Sb_Mo defect in a free-standing 2H-MoTe₂ monolayer
functional: HSE06
remark: such sites, shapes and spins missed their lab check
distance from the Sb atom to its nearest neighbour, Te (charge +2): 2.88 Å
Bader charge of the Sb atom (charge +2): 0.70 e
distance from the Sb atom to its nearest neighbour, Te (charge +1): 2.87 Å
Bader charge of the Sb atom (charge +1): 0.71 e
distance from the Sb atom to its nearest neighbour, Te (charge 0): 2.87 Å
Bader charge of the Sb atom (charge 0): 0.73 e